Calculated properties

Within DFT (r2SCAN), Co2PtSn4 (R-3m, no. 166) is found to have a resistivity times mean free path along worst axis of 48.9 ×10⁻¹⁶ Ω m².